Within SCAN, NaPb2LaSnSe5 (Cm, No. 8) is found to have a formation energy of -1.1 eV/atom. the sulphur(3-1-21) surface (R-3, No. 148) was studied in r2SCAN+rVV10, where its surface energy equals 0.2 J/m2.